Computed values

According to rev-vdW-DF2//r2SCAN+rVV10, the reaction SiH3* → SiH2* + H* (decomposition of an adsorbed fragment; the group's H moves to a surface Ge atom that is three or more bonds from its site, and its Si atom bonds to a surface Ge atom that is two bonds from its site) at the two atoms of one dimer (Ge-SiH3 and Ge-H) on otherwise clean Ge(001)-2×1, strained by −3.0% in its plane (2.41 nm² cell) (remark: not checked against measurements) has a ΔEr to the product at the lowest-energy site found of -0.12 eV.
According to RPBE//r2SCAN+rVV10, the reaction H(g) + Cl* → HCl(g) (abstraction by a radical) at a surface C atom on otherwise H-terminated diamond (110) surface (neighbouring C site occupied by H, cell area 1.07 nm²) (remark: not checked against measurements) has an energy of reaction between isolated reactants and isolated products of -1.91 eV, an E_rxn with the gaseous product still adsorbed, relative to the separated reactants of -1.83 eV and an E_des of the gaseous product of -0.08 eV.
According to r2SCAN+rVV10//rev-vdW-DF2, CCHCHC* → CHCHC* + C* on O-precovered Ru(0001) (9.8 O/nm²) (lateral cell area: 1.02 nm²) (remark: not checked against measurements) has a ΔrE for separately adsorbed species of 1.17 eV.
According to RPBE//rev-vdW-DF2, SiI3CH2CHCH2* dissociation to SiI2CH2CHCH2* + I* on the CoSi2(110) surface exposing both Co and Si (remark: not checked against measurements) has a ΔrE for separately adsorbed species of -1.38 eV.
According to ωB97M-V//r2SCAN+rVV10 with a CCSD(T) cluster correction, the reaction O-V(NEtMe)3* → O-V(NEtMe)(NMeCHMe)* + HNEtMe (hydrogen transfer between ligands; following O-H* + V(NEtMe)4 → O-V(NEtMe)3* + HNEtMe; the grafted V is bonded to one O of the surface) on α-cristobalite SiO2(101) terminated by 4.9 non-geminal single silanol groups per nm² (lateral cell area of 1.63 nm²) (remark: not checked against measurements) has a reaction energy ΔEr to the isolated products of 1.69 eV, a ΔEr to the adsorbed product state, prior to desorption of 0.68 eV and an E_des of the gaseous product of 1.01 eV.
According to optB88-vdW//rev-vdW-DF2, the reaction MoBr* → Mo* + Br* on Mo(111) (remark: this method puts whole depositions too far uphill) has a ΔrE for separately adsorbed species of 0.03 eV.
At the optB88-vdW//rev-vdW-DF2 level, SiH3OCH3* scission to SiH2OCH3* + H* on Si-terminated ZrSi2 (021) (axis convention c < a < b) (remark: not checked against measurements) shows a ΔrE for separately adsorbed species of -1.16 eV.
According to rev-vdW-DF2//r2SCAN+rVV10, the reaction AsH3(g) + Cl* → AsH2* + HCl(g) (exchange with a surface group; the molecule's H atom bonds to the surface group's Cl atom, and the rest of the molecule stays on the surface) at a surface Ga atom on otherwise clean GaP(001)-2×4 with mixed dimers (a neighbouring P bears H, 2.36 nm² cell) (remark: not checked against measurements) has an E(separated products) − E(separated reactants) of 0.53 eV, a net energy change for adsorption plus surface reaction, starting from separated reactants and excluding product desorption of 0.23 eV and a desorption energy E_des of the gaseous product of 0.30 eV.
According to rev-vdW-DF2, the reaction Al(CH3CH(CH2)CH3)3I* → Al(CH3CH(CH2)CH3)2I* + CH3CH(CH2)CH3* on Al/Cu-terminated η2-CuAl(001) (axes b < c < a) (remark: this method puts whole depositions too far uphill) has a ΔrE for separately adsorbed species of -0.86 eV.
According to rev-vdW-DF2, the reaction H2O2* → 2 OH* on Ir(111) precovered with 2.5 Me-amd per nm² (1.61 nm² cell, Me-amd: N,N'-dimethylacetamidinate) (remark: not checked against measurements) has a ΔrE for separately adsorbed species of -2.23 eV.
According to RPBE//rev-vdW-DF2, the decomposition of surface-bound AlH(CH3)2 to surface-bound Al(CH3)2 and H on Al-terminated RuAl(100) bearing an EtCp precoverage of 2.5 per nm² (lateral cell area: 1.61 nm²) (remark: this method puts whole depositions too far uphill; the layer rearranges into a higher form than its reference, and a lower one may exist; an adsorbed state may be short-lived; the search may have missed a lower arrangement of the layer) has a ΔrE for separately adsorbed species of 1.47 eV.
According to rev-vdW-DF2//r2SCAN+rVV10, the etch step Cl2(g) → Cl (held as an anion, near the surface but with no covalent bond to it) + Cl (on the site's neighbour Si), with the surface's Si-Si parted, and Si-H formed (the first reaction of Cl2 near the Si-Si chain bond of (*Si)(*SiH)2SiH) on Si(110), with one H on each top Si atom (1.25 nm² cell) (remark: not checked against measurements; the path was followed in a higher electronic state) has an E_rxn (product minus isolated reactants) of 0.10 eV.
According to optB88-vdW//rev-vdW-DF2, CH3N(CH)CH(a) → CH3NCH(a) + CH(a) on the platinum (111) surface (remark: not checked against measurements) has a ΔrE for separately adsorbed species of -0.43 eV.
At the rev-vdW-DF2 on r2SCAN+rVV10 geometries level, the reaction Sn-O + HBr → Sn-Br + H-O of one molecule with one Sn-O bond in a-SnO2 (single 2.23 Å bond picked for low TS energy, attacked Sn 6-fold coordinated by O, leaving O 3-fold coordinated by Sn with its other bonds at 99° and 147° to this one) (remark: the same calculation in r2SCAN+rVV10 missed its lab check on reaction energies; a learned potential made the glass; other bonds change too; the search is unsure in glasses with a metal; the molecule splits at another bond first; the energy may include a settling of the glass) shows a reaction energy relative to the gas-phase molecule and the pristine glass (negative = exothermic) of 0.81 eV.
According to optB88-vdW//rev-vdW-DF2, the reaction SiF* → F* + Si* on Si-terminated tetragonal WSi2(112) precovered with 4.8 Cl per nm² (lateral cell area: 1.24 nm²) (remark: not checked against measurements; the surface itself rearranges; the layer rearranges into a higher form than its reference, and a lower one may exist) has a ΔrE for separately adsorbed species of 0.05 eV.
According to RPBE//rev-vdW-DF2, the surface step TiCl4* + SiH3* → TiCl3* + SiH3Cl* on the Si/Ti-terminated (0001) face of Ti5Si3 (remark: this method puts whole depositions too far uphill; the program warned about an electronic state) has a ΔrE for separately adsorbed species of -0.64 eV.
At the RPBE//r2SCAN+rVV10 level, the etch step *OH + *OH → *O + H2O(g) (H2O forming from OH and a neighbouring OH; once the site has reacted with 2 HBr) on bare bixbyite In2O3(111) slab (1.78 nm² slab model) (remark: not checked against measurements; other bonds change too; the initial surface may have a lower form) shows a reaction energy (to the separated products, at the best site found) of 1.50 eV.
At the optB88-vdW//rev-vdW-DF2 level, dissociation of adsorbed CH2CHCH into CHCHCH* and H* on Al-terminated NiAl(100) (remark: not checked against measurements) shows a ΔrE for separately adsorbed species of -0.67 eV.
According to optB88-vdW//rev-vdW-DF2, the reaction cyclo[CCCH2CHCHCHCHCH]* → cyclo[CCCH2CCHCHCHCH]* + H* on Al/Cu-terminated θ-CuAl2(101) (remark: not checked against measurements) has a ΔrE for separately adsorbed species of 0.88 eV.
At the PBE0-D3(BJ) on r2SCAN+rVV10 geometries level, the reaction Ge-S + H2 → Ge-H + H-S of one molecule with one Ge-S bond in amorphous GeS2 (at one 2.14 Å bond picked for a low product, with the attacked Ge bonded to 3 S, and the leaving S to 2 Ge at an angle of 104° to the bond) (remark: the same calculation in r2SCAN+rVV10 missed its lab check on reaction energies; a learned potential made the glass; the attacked bond doesn't fully break) shows a reaction energy relative to the gas-phase molecule and the pristine glass (negative = exothermic) of -0.72 eV.
At the optB88-vdW//rev-vdW-DF2 level, the reaction HfH(cyclo[CCHCHCHCH])CpCl* → Hf(cyclo[CCHCHCHCH])CpCl* + H* on Hf/N-terminated HfN(100) (remark: this method puts whole depositions too far uphill) shows a ΔrE for separately adsorbed species of 0.44 eV.
According to rev-vdW-DF2, the reaction CH3C(CH2)N* → CH2C(CH2)N* + H* on Ni/Si-terminated NiSi(010) (axes b < a < c) (remark: not checked against measurements) has a ΔrE for separately adsorbed species of -0.12 eV.
At the RPBE//rev-vdW-DF2 level, the elementary step CH2N* → HCN* + H* on the Si-terminated (110) surface of Mo3Si at a preadsorbed Si coverage of 17.7 nm⁻² (lateral cell area: 1.35 nm²) (remark: not checked against measurements; the surface itself rearranges; the layer rearranges into a higher form than its reference, and a lower one may exist; the layer rearranges into a lower form than its reference; the search may have missed a lower arrangement of the layer) shows a ΔrE for separately adsorbed species of 0.61 eV.
At the r2SCAN+rVV10//rev-vdW-DF2 level, Ni(tmeda)(CH3)Cl(ads) + H(ads) → Ni(tmeda)Cl(ads) + CH4(ads) on Ni(111) (tmeda: tetramethylethylenediamine) (remark: this method puts whole depositions too far uphill) shows a ΔrE for separately adsorbed species of -0.72 eV.